First-principles data

The Pb_Sn defect (next to 6 Au) in AuCuSn2 (P-6m2) (1 of 16 replaced) was studied in rev-vdW-DF2 (remark: doubtful: it includes the strain energy of another functional's geometry), where its ΔE_sub equals 0.22 eV.
Within r²SCAN+rVV10, S substituting for B (next to 2 B, 3 Fe and 4 Ni) in FeNiB2 (Pmn21) (1 in 16) (remark: doubtful: it includes the strain energy of another functional's geometry) is found to have a ΔE_sub of 2.73 eV.
The C_N defect in GaAlNAs (Pmm2) (1 of 8 replaced) was studied in PBE, where its ΔE_sub equals 1.57 eV.
Within PBEsol, the Si_Ge defect (next to 4 Ge) in ordered Sn0.25Ge0.75 (R3m) (in-plane biaxial strain of +0.5%, (0001) orientation (pseudocubic {111}), 1-in-21 substitution) is found to have a ΔE_sub of 0.15 eV.
The Sb_Te defect in CdBeSeTe (P3m1) (1 of 9 replaced) was studied in WC (remark: doubtful: it includes the strain energy of another functional's geometry), where its ΔE_sub equals 1.72 eV.
Within PBEsol, the Rh_V defect in trirutile Ta2VO6 (1 of 4 replaced) (remark: not the ground state; doubtful) is found to have a ΔE_sub of 3.57 eV.
Ga substituting for Zn (site 5 of 5) in Mg2Zn5O7 (R3m) (1 in 15) was studied in PBE, where its ΔE_sub equals -0.04 eV.
Within PBE, the Sb_Si defect (10-fold site) in PdCuSi2Ge2 (R3m) (1 of 8 replaced) is found to have a ΔE_sub of 0.24 eV.
Within PBE+D4, the Se_Cl defect in rock-salt lithium chloride (Fm-3m) (1 of 27 replaced) (remark: doubtful: it includes the strain energy of another functional's geometry) is found to have a ΔE_sub of 3.70 eV.
The As_In defect (next to 6 Te) in tetraindium tritelluride (R-3m) (1 of 16 replaced) was studied in PBEsol, where its ΔE_sub equals 0.81 eV.
Within r2SCAN, Pt substituting for Pd in PdCd3 (Pm-3m) (1 in 8) is found to have a ΔE_sub of 0.07 eV.
Within PBE, the F_O defect (site 2 of 4) in magnesium aluminate (R3m) (1 of 16 replaced) is found to have a ΔE_sub of 2.63 eV.
The Al_Ge defect in dinickel germanide (P63/mmc) (1 of 12 replaced) was studied in SevenNet-0 (machine-learned potential), where its ΔE_sub equals -0.83 eV.
The Bi_Mg defect in ordered Mg2Si0.25Ge0.75 (Pm-3m) (1 of 16 replaced) was studied in vdW-DF-cx (remark: doubtful: it includes the strain energy of another functional's geometry), where its ΔE_sub equals 1.72 eV.
Within PBE, the Sr_Na defect (site 2 of 2) in Na2Cd3S4 (P-43m) (1 of 8 replaced) (remark: doubtful: it includes the strain energy of another functional's geometry) is found to have a ΔE_sub of -1.11 eV.
Within PBEsol, Ta substituting for Sn in Cs2SnI6 (Fm-3m) (1 in 4) is found to have a ΔE_sub of -0.70 eV.